We ran hybrid DFT (HSE06) on Ga3InCu (P2_1/m) and found that its calculated band gap is 0.0 eV.

When a neutral Nb antisite on the Zr site (site 1 of 2) in NbZr2HfN4 (I-4m2) (32 atoms/cell) is calculated with rMS-RPBEl, the density of states within about 0.4 eV of the Fermi level is 0.384 states/eV per atom.

When Ga2AlCo3Mn3Ta3 (Imm2) is calculated with hybrid DFT (HSE06) (remark: doubtful: it includes the strain energy of another functional's geometry), the energy of formation is 0.1 eV/atom.

We ran DFT (PBEsol) on ordered Hf0.25Zr0.5Ti0.25SiO4 (P-4m2) and found that its hole mass (harmonic mean over directions) is 2.289 m_e, its median energy of the optical transitions is 8.355 eV and its energy of mixing from ZrTiSi2O8 and HfZrSi2O8 in the I-4m2 structure is 3.247 meV/atom.

We ran r2SCAN+rVV10 on GaCo3Sc2 (P6_3/mmc) and found that its calculated band gap is 0.0 eV.

When the (010) surface of LiLa2O3H (Immm) (7.5 Å film) is calculated with hybrid DFT (HSE06), the calculated band gap is 3.9 eV.

We ran rev-vdW-DF2 on rock-salt YTe and found that its density of states within about 0.4 eV of the Fermi level is 0.549 states/eV per atom, its shear modulus (Hill average) is 22.70 GPa, its Young's modulus (Hill average) is 61.07 GPa, its elastic constant C11 is 163.7 GPa, its elastic constant C12 is 16.66 GPa and its elastic constant C44 is 7.40 GPa.

We ran hybrid DFT (HSE06) on a neutral Ti antisite on the Co site (site 2 of 3) in Co9WTi2 (R3m) (36 atoms per supercell, pure elements as reference) (remark: doubtful: it includes the strain energy of another functional's geometry) and found that its defect formation energy is -0.9 eV.

We ran optB88-vdW on Ba incorporated on the Ti sublattice in antiferrodistortive TiSrO3 (sublattice concentration 1/8) (remark: doubtful: it includes the strain energy of another functional's geometry) and found that its substitution energy is 10.1 eV.

When the neutral O vacancy in a sheet of ZrP2O6F2 (33 atoms/cell) is calculated with DFT (PBEsol) (remark: doubtful), the electron affinity is 3.8 eV.

When the (1 1 0) facet of B4CO4 (I-4) (film 16.1 angstroms in thickness) is calculated with DFT (LDA), the electron affinity is 3.3 eV.

We ran hybrid DFT (HSE06) on the (110) surface of Sc4Pd5Ag (P4/mmm) (4.7 Å film) (remark: doubtful: it includes the strain energy of another functional's geometry) and found that its surface energy is 1.2 J/m2.